| formula | symmetry | method | theoretical density [g/cc] | energy relative to competing phases [meV/atom] | cohesive energy per atom [eV/atom] |
|---|---|---|---|---|---|
| Ca3B2N8 | #65 | PBE | 1.93 | 228 | 5.23 |